First-principles data

crystal & space group & method & result \\
\hline
Ba2Ag2Au4Al & I4/mmm & DFT-r2SCAN & reflectivity for light of wavelength 450 nm 52 %; reflectivity for light of wavelength 550 nm 54 %; reflectivity for light of wavelength 633 nm 57 %; reflectivity for light of wavelength 650 nm 58 % \\
K4(O2)6Br & Im-3 & r2SCAN shifted to the HSE06 gap & α$_{direct}$ at λ = 589 nm 7.7 per μm; limiting efficiency of a 0.5-micrometre-thick solar cell based on the direct absorption spectrum 22.4 % \\
europium yttrium sulfide Eu$_2$Y$_3$S$_6$ & C2/m & DFT-r2SCAN & shortest Y–S distance 2.75 Å; shortest Eu–S distance 2.90 Å \\
intermetallic PdPt$_2$Cu & Imma & DFT-r2SCAN & elastic stiffness C11 362 GPa; elastic stiffness C12 183 GPa; elastic stiffness C13 139 GPa; elastic stiffness C22 293 GPa; elastic stiffness C23 195 GPa; elastic stiffness C33 336 GPa \\